First-principles data

Crystal  Symmetry  Theory  Theoretical min. direct gap [eV]
MnFeGaO4  Imma  HSE06 hybrid DFT  2.24